Calculated properties

With HSE06 on r2SCAN geometries, we obtain for an O atom (bonded to 2 Ga and 1 Zn at 1.80 to 2.07 Å) in amorphous Ga-Zn mixed oxide with a molar Ga-to-Zn ratio of 1:2 (defect-free, quenched sample 3) (remark: such values missed their lab check; a learned potential made the glass) a ¹⁷O quadrupole coupling constant (C_Q) of 4.95 MHz.
With r2SCAN, we obtain for an O atom (bonded to 2 In and 1 Zn at 1.85 to 2.08 Å) in amorphous In-Zn mixed oxide with a molar In-to-Zn ratio of 1:1 (defect-free, quenched sample 5) (remark: such values missed their lab check; a learned potential made the glass) a ¹⁷O quadrupole coupling constant (C_Q) of 3.45 MHz and a η (EFG) of 0.75.
Calculations on an O atom (bonded to 1 Ga and 2 Zn; 3.26 Å from the defect) at interstitial H (charge -1; as H on metal; nearest metals Zn at 1.6 Å, Zn at 1.7 Å, Zn at 2.5 Å, Zn at 3.0 Å and Ga at 3.0 Å) in amorphous Ga-Zn oxide (Ga:Zn = 1:5) with LAK on r2SCAN geometries (remark: such values missed their lab check; a learned potential made the glass; usually not the lowest form at this charge; includes a lasting rearrangement of the glass) yield a ¹⁷O quadrupole coupling constant (C_Q) of 4.07 MHz.
With HSE06 on r2SCAN geometries, we obtain for an O atom (bonded to 3 In and 1 Ga; 2.44 Å from the defect) at interstitial H (charge -1; as H on metal; nearest metals In at 1.9 Å, In at 1.9 Å, In at 2.4 Å, In at 3.1 Å and In at 3.2 Å) in amorphous In-Ga oxide (In:Ga = 3:1) (remark: such values missed their lab check; a learned potential made the glass; usually not the lowest form at this charge) a ¹⁷O quadrupole coupling constant (C_Q) of -3.78 MHz.
With HSE06 on r2SCAN geometries, we obtain for an O atom (bonded to 2 In, 1 Ga and 1 Zn; 2.94 Å from the defect) at interstitial H (charge -1; as a hydroxyl; nearest metals Zn at 2.2 Å, Zn at 2.4 Å, Zn at 2.5 Å, In at 3.0 Å and In at 3.1 Å) in amorphous InGaZnO_x (In/Ga/Zn molar ratio 3/2/1) (remark: such values missed their lab check; a learned potential made the glass; the structure isn't a minimum in HSE06; it may ionize in a larger cell; metals trap two of the electrons, and in HSE06 such forms are almost never as stable as charge +1) a ¹⁷O quadrupole coupling constant (C_Q) of -3.31 MHz.
With HSE06 on r2SCAN geometries, we obtain for an O atom (bonded to 3 Ga; 2.55 Å from the defect) at interstitial H (charge -1; as H on metal; nearest metals Ga at 1.7 Å, Ga at 1.8 Å, Ga at 2.8 Å, Ga at 3.0 Å and Ga at 3.6 Å) in amorphous Ga-Zn oxide (Ga:Zn = 5:1) (remark: such values missed their lab check; a learned potential made the glass; usually not the lowest form at this charge; includes a lasting rearrangement of the glass) a ¹⁷O quadrupole coupling constant (C_Q) of 4.87 MHz.
With HSE06 on r2SCAN geometries, we obtain for an O atom (bonded to 4 Zn; 3.01 Å from the defect) at interstitial H (charge -1; as H on metal; nearest metals Zn at 1.6 Å, Zn at 1.6 Å, Zn at 2.6 Å, Zn at 2.7 Å and Zn at 2.9 Å) in amorphous In-Zn mixed oxide with a molar In-to-Zn ratio of 1:5 (remark: such values missed their lab check; a learned potential made the glass; the structure isn't a minimum in HSE06; usually not the lowest form at this charge; includes a lasting rearrangement of the glass) a ¹⁷O quadrupole coupling constant (C_Q) of 3.41 MHz.
Calculations on an O atom (neighbours Zn at 1.95 Å (which has 4 O), In at 2.01 Å (6 O), In at 2.06 Å (6 O); 2.41 Å from the defect) at an O vacancy with one H 3.6 Å away (charge -1; as H on metal; the missing O was bonded to 3 In and 1 Ga; the metals nearest to the vacant site are Zn at 1.5 Å, Ga at 1.6 Å, In at 2.5 Å, Zn at 2.8 Å and Zn at 3.5 Å) in amorphous InGaZnO_x (In/Ga/Zn molar ratio 3/1/2) with HSE06 on r2SCAN geometries (remark: such values missed their lab check; a learned potential made the glass; it may ionize in a larger cell; metals trap two of the electrons, and in HSE06 such forms are almost never as stable as charge +1) yield a ¹⁷O quadrupole coupling constant (C_Q) of 4.05 MHz and a η (EFG) of 0.86.
With LAK on r2SCAN geometries, we obtain for an O atom (bonded to 1 In, 1 Ga and 2 Zn; 2.81 Å from the defect) at an O vacancy with one H 3.1 Å away (charge -1; as H on metal; the missing O was bonded to 1 Ga and 2 Zn; the metals nearest to the vacant site are Zn at 1.6 Å, Ga at 1.6 Å, Zn at 2.2 Å, Zn at 2.6 Å and In at 3.3 Å) in amorphous InGaZnO_x (In/Ga/Zn molar ratio 2/1/1) (remark: such values missed their lab check; a learned potential made the glass; the structure isn't a minimum in HSE06; it may ionize in a larger cell; metals trap two of the electrons, and in HSE06 such forms are almost never as stable as charge +1) a ¹⁷O quadrupole coupling constant (C_Q) of 3.68 MHz.
With HSE06 on r2SCAN geometries, we obtain for an O atom (bonded to 3 In and 1 Zn; 3.11 Å from the defect) at interstitial H (charge -1; as H on metal; nearest metals Zn at 1.6 Å, Zn at 2.4 Å, In at 2.7 Å, In at 3.3 Å and In at 3.4 Å) in amorphous In-Zn mixed oxide with a molar In-to-Zn ratio of 2:1 (remark: such values missed their lab check; a learned potential made the glass; usually not the lowest form at this charge) a ¹⁷O quadrupole coupling constant (C_Q) of 2.88 MHz.
Calculations on an O atom (bonded to 1 In and 2 Ga; 2.88 Å from the defect) at an O vacancy (charge 0; the missing O was bonded to 1 In and 2 Ga; nearest metals Ga at 1.4 Å, In at 1.7 Å, Ga at 2.6 Å, Ga at 3.5 Å and Ga at 3.5 Å) in amorphous In-Ga mixed oxide with a molar In-to-Ga ratio of 1:5 with LAK on r2SCAN geometries (remark: such values missed their lab check; a learned potential made the glass; includes a lasting rearrangement of the glass) yield a ¹⁷O quadrupole coupling constant (C_Q) of 4.82 MHz.
With HSE06 on r2SCAN geometries, we obtain for an O atom (bonded to 1 In and 2 Ga; to 2 Ga without the defect; 3.26 Å from the defect) at an O vacancy holding one H (charge +1; as H on metal; the missing O was bonded to 1 In, 2 Ga and 1 Zn; nearest metals Ga at 1.8 Å, Zn at 2.2 Å, In at 2.4 Å, Ga at 3.1 Å and Zn at 3.5 Å) in amorphous InGaZnO_x (In/Ga/Zn molar ratio 2/3/1) (remark: such values missed their lab check; a learned potential made the glass; includes a lasting rearrangement of the glass; the sign means little, as η is near 1) a ¹⁷O quadrupole coupling constant (C_Q) of 4.39 MHz.
Calculations on an O atom (bonded to 3 Ga; 2.93 Å from the defect) at an O vacancy holding one H (charge +1; as H on metal; the missing O was bonded to 1 In, 2 Ga and 1 Zn; nearest metals Ga at 1.8 Å, In at 2.3 Å, Ga at 2.8 Å, Zn at 2.9 Å and Zn at 3.2 Å) in amorphous InGaZnO_x (In/Ga/Zn molar ratio 1/4/1) with r2SCAN (remark: such values missed their lab check; a learned potential made the glass; the sign means little, as η is near 1) yield a ¹⁷O quadrupole coupling constant (C_Q) of 4.19 MHz and a η (EFG) of 0.92.
Calculations on an O atom (bonded to 2 Ga and 1 Zn; 3.74 Å from the defect) at an O vacancy with one H 3.7 Å away (charge +1; as H on metal; the missing O was bonded to 3 In and 2 Zn; the metals nearest to the vacant site are Zn at 2.2 Å, In at 2.2 Å, In at 2.3 Å, In at 2.5 Å and Zn at 2.5 Å) in amorphous InGaZnO_x (In/Ga/Zn molar ratio 2/1/3) with HSE06 on r2SCAN geometries (remark: such values missed their lab check; a learned potential made the glass) yield a ¹⁷O quadrupole coupling constant (C_Q) of 5.53 MHz.
With LAK on r2SCAN geometries, we obtain for an O atom (bonded to 1 Ga and 2 Zn; 2.89 Å from the defect) at interstitial H (charge -1; as H on metal; nearest metals Zn at 1.6 Å, Zn at 1.6 Å, Ga at 2.7 Å, Ga at 3.0 Å and Ga at 3.4 Å) in amorphous Ga-Zn oxide (Ga:Zn = 1:1) (remark: such values missed their lab check; a learned potential made the glass; usually not the lowest form at this charge; includes a lasting rearrangement of the glass) a ¹⁷O quadrupole coupling constant (C_Q) of 4.66 MHz.
Calculations on an O atom (bonded to 4 In at 2.07 to 2.37 Å) in amorphous In-Zn mixed oxide with a molar In-to-Zn ratio of 5:1 (defect-free, quenched sample 4) with HSE06 on r2SCAN geometries (remark: such values missed their lab check; a learned potential made the glass) yield a ¹⁷O quadrupole coupling constant (C_Q) of 2.29 MHz.
With r2SCAN, we obtain for an O atom (bonded to 2 In and 1 Ga; to 3 In and 1 Ga without the defect; 2.99 Å from the defect) at interstitial H (charge +1; as a hydroxyl; nearest metals In at 2.8 Å, In at 2.9 Å, In at 2.9 Å, In at 3.0 Å and In at 3.0 Å) in amorphous InGaZnO_x (In/Ga/Zn molar ratio 10/1/1) (remark: such values missed their lab check; a learned potential made the glass; includes a lasting rearrangement of the glass) a ¹⁷O quadrupole coupling constant (C_Q) of 2.56 MHz and a η (EFG) of 0.64.
With HSE06 on r2SCAN geometries, we obtain for an O atom (bonded to 2 Ga and 1 Zn; 3.46 Å from the defect) at an O vacancy (charge +2; the missing O was bonded to 3 Ga; nearest metals Ga at 2.3 Å, Ga at 2.4 Å, Ga at 2.7 Å, Zn at 2.9 Å and Ga at 3.1 Å) in amorphous Ga-Zn mixed oxide with a molar Ga-to-Zn ratio of 2:1 (remark: such values missed their lab check; a learned potential made the glass; includes a lasting rearrangement of the glass) a ¹⁷O quadrupole coupling constant (C_Q) of -6.75 MHz.
With HSE06 on r2SCAN geometries, we obtain for an O atom (bonded to 1 Ga and 2 Zn; 3.01 Å from the defect) at an O vacancy holding one H (charge -1; as H on metal; the missing O was bonded to 1 Ga and 2 Zn; nearest metals Zn at 1.2 Å, Zn at 1.8 Å, Ga at 1.9 Å, Zn at 3.3 Å and Ga at 3.8 Å) in amorphous InGaZnO4 of low density (5.53 g/cm³) (remark: such values missed their lab check; a learned potential made the glass; it may ionize in a larger cell; metals trap two of the electrons, and in HSE06 such forms are almost never as stable as charge +1) a ¹⁷O quadrupole coupling constant (C_Q) of 5.53 MHz.
With r2SCAN, we obtain for an O atom (bonded to 2 In; to 3 In without the defect; 3.02 Å from the defect) at interstitial H (charge -1; as a hydroxyl; nearest metals Ga at 2.5 Å, In at 2.5 Å, In at 2.9 Å, In at 2.9 Å and Ga at 2.9 Å) in amorphous In-Ga mixed oxide with a molar In-to-Ga ratio of 2:1 (remark: such values missed their lab check; a learned potential made the glass; metals trap two of the electrons, and in HSE06 such forms are almost never as stable as charge +1; includes a lasting rearrangement of the glass) a ¹⁷O quadrupole coupling constant (C_Q) of 4.10 MHz and a η (EFG) of 0.86.
With r2SCAN, we obtain for an O atom (bonded to 1 Ga and 3 Zn; 2.65 Å from the defect) at interstitial H (charge -1; as H on metal; nearest metals Zn at 1.7 Å, Zn at 1.7 Å, Ga at 2.6 Å, Ga at 3.0 Å and Zn at 3.6 Å) in amorphous InGaZnO_x (In/Ga/Zn molar ratio 1/3/2) (remark: such values missed their lab check; a learned potential made the glass; usually not the lowest form at this charge; the sign means little, as η is near 1) a ¹⁷O quadrupole coupling constant (C_Q) of -3.43 MHz and a η (EFG) of 0.98.
With HSE06 on r2SCAN geometries, we obtain for an O atom (bonded to 2 In, 1 Ga and 1 Zn at 1.83 to 2.29 Å) in amorphous In-Ga-Zn oxide (In:Ga:Zn = 1:1:2) (defect-free, quenched sample 8) (remark: such values missed their lab check; a learned potential made the glass) a ¹⁷O quadrupole coupling constant (C_Q) of 2.59 MHz.
With LAK on r2SCAN geometries, we obtain for an O atom (bonded to 4 Zn; 3.35 Å from the defect) at interstitial H (charge +1; as a hydroxyl; nearest metals Zn at 2.4 Å, Zn at 2.4 Å, Zn at 2.5 Å, Zn at 2.7 Å and In at 2.7 Å) in amorphous In-Ga-Zn oxide (In:Ga:Zn = 1:1:4) (remark: such values missed their lab check; a learned potential made the glass) a ¹⁷O quadrupole coupling constant (C_Q) of 1.29 MHz.
Calculations on an O atom (bonded to 3 In; 3.15 Å from the defect) at an O vacancy (charge +2; the missing O was bonded to 3 Ga; nearest metals Ga at 2.0 Å, Ga at 2.1 Å, Ga at 2.2 Å, In at 3.2 Å and Ga at 3.7 Å) in amorphous In-Ga mixed oxide with a molar In-to-Ga ratio of 1:2 with HSE06 on r2SCAN geometries (remark: such values missed their lab check; a learned potential made the glass; includes a lasting rearrangement of the glass) yield a ¹⁷O quadrupole coupling constant (C_Q) of 5.61 MHz.
With r2SCAN, we obtain for an O atom (bonded to 1 In and 3 Zn; 3.32 Å from the defect) at an O vacancy holding one H (charge +1; as H on metal; the missing O was bonded to 2 In and 2 Zn; nearest metals Zn at 1.8 Å, In at 2.2 Å, In at 2.2 Å, Zn at 2.9 Å and Zn at 3.5 Å) in amorphous In-Ga-Zn oxide (In:Ga:Zn = 5:1:3) (remark: such values missed their lab check; a learned potential made the glass) a ¹⁷O quadrupole coupling constant (C_Q) of -0.68 MHz and a η (EFG) of 0.77.
Calculations on an O atom (bonded to 1 In, 1 Ga and 2 Zn; to 1 In and 3 Zn without the defect; 2.64 Å from the defect) at an O vacancy holding one H (charge -1; as H on metal; the missing O was bonded to 1 In, 1 Ga and 2 Zn; nearest metals Ga at 1.5 Å, Zn at 1.9 Å, In at 2.0 Å, Zn at 2.7 Å and Zn at 2.8 Å) in amorphous In-Ga-Zn oxide (In:Ga:Zn = 5:1:6) with HSE06 on r2SCAN geometries (remark: such values missed their lab check; a learned potential made the glass; it may ionize in a larger cell; metals trap two of the electrons, and in HSE06 such forms are almost never as stable as charge +1) yield a ¹⁷O quadrupole coupling constant (C_Q) of -2.13 MHz.
With r2SCAN, we obtain for an O atom (bonded to 1 In, 1 Ga and 2 Zn; 3.87 Å from the defect) at interstitial H (charge +1; as a hydroxyl; nearest metals Zn at 2.5 Å, Ga at 2.5 Å, Zn at 2.5 Å, In at 2.7 Å and In at 2.7 Å) in amorphous InGaZnO_x (In/Ga/Zn molar ratio 2/1/2) (remark: such values missed their lab check; a learned potential made the glass; includes a lasting rearrangement of the glass) a ¹⁷O quadrupole coupling constant (C_Q) of 2.52 MHz and a η (EFG) of 0.63.
Calculations on an O atom (bonded to 2 In and 1 Ga; 2.44 Å from the defect) at an O vacancy holding one H (charge -1; as H on metal; the missing O was bonded to 4 In; nearest metals In at 2.1 Å, In at 2.1 Å, In at 2.5 Å, In at 2.6 Å and In at 2.8 Å) in amorphous InGaZnO_x (In/Ga/Zn molar ratio 3/1/1) with HSE06 on r2SCAN geometries (remark: such values missed their lab check; a learned potential made the glass; it may ionize in a larger cell; metals trap two of the electrons, and in HSE06 such forms are almost never as stable as charge +1) yield a ¹⁷O quadrupole coupling constant (C_Q) of 5.21 MHz.
With r2SCAN, we obtain for an O atom (bonded to 2 In and 3 Zn; 3.96 Å from the defect) at an O vacancy (charge 0; the missing O was bonded to 2 In and 1 Zn; nearest metals Zn at 1.6 Å, In at 1.7 Å, In at 1.8 Å, In at 3.3 Å and Zn at 3.6 Å) in amorphous In-Zn mixed oxide with a molar In-to-Zn ratio of 1:2 (remark: such values missed their lab check; a learned potential made the glass) a ¹⁷O quadrupole coupling constant (C_Q) of 2.03 MHz and a η (EFG) of 0.53.
Calculations on an O atom (bonded to 2 In and 2 Zn; 2.59 Å from the defect) at an O vacancy holding one H (charge -1; as H on metal; the missing O was bonded to 1 In and 3 Zn; nearest metals In at 1.5 Å, Zn at 1.8 Å, Zn at 1.9 Å, Zn at 2.2 Å and In at 3.3 Å) in amorphous In-Zn mixed oxide with a molar In-to-Zn ratio of 1:3 with HSE06 on r2SCAN geometries (remark: such values missed their lab check; a learned potential made the glass; it may ionize in a larger cell; metals trap two of the electrons, and in HSE06 such forms are almost never as stable as charge +1; the sign means little, as η is near 1) yield a ¹⁷O quadrupole coupling constant (C_Q) of -2.00 MHz.
Calculations on an O atom (bonded to 3 In; 2.78 Å from the defect) at an O vacancy holding two H (charge +2; as one H on metal and a hydroxyl; the missing O was bonded to 4 In; nearest metals In at 2.1 Å, In at 2.3 Å, In at 2.5 Å, In at 2.6 Å and Ga at 3.3 Å) in amorphous InGaZnO_x (In/Ga/Zn molar ratio 4/1/1) with HSE06 on r2SCAN geometries (remark: such values missed their lab check; a learned potential made the glass) yield a ¹⁷O quadrupole coupling constant (C_Q) of 5.76 MHz.
Calculations on an O atom (bonded to 3 Ga at 1.84 to 1.94 Å) (the 3rd highest in coupling of 3 such) in amorphous-phase Ga$_{2}$O$_{3}$ (defect-free, quenched sample 5) with r2SCAN (remark: such values missed their lab check; a learned potential made the glass) yield a ¹⁷O quadrupole coupling constant (C_Q) of -4.79 MHz and a η (EFG) of 0.79.